PBEsol on HSE06 geometries run on 4H-silicon carbide in P6₃mc, no. 186, complex of a vanadium atom occupying a silicon lattice site and an aluminum atom occupying a silicon lattice site, 4H polytype, charge -1, spin 1/2, on the hexagonal site of Si and the quasi-cubic site of Si, about Cs symmetry, nucleus: Si with 4 C at 1.84 to 1.90 Å, 3.11 Å from the atom with the most spin, mean of 2 alike (remark: the isotropic part lacks core polarization) finished: isotropic part of the ²⁹Si hyperfine tensor = -34.8 MHz, b(²⁹Si) (A∥ = a + 2b) = -1.64 MHz
PBEsol on HSE06 geometries run on diamond cubic Si in Fd-3m, Au on Si's site next to In on Si's site, charge -1, spin 1/2, about Cs symmetry, nucleus: Si with 3 Si at 2.33 to 2.36 Å and 1 In at 2.54 Å, 4.57 Å from the atom with the most spin, mean of 2 alike (remark: the isotropic part lacks core polarization) finished: isotropic part of the ²⁹Si hyperfine tensor = -7.85 MHz, b(²⁹Si) (A∥ = a + 2b) = -4.32 MHz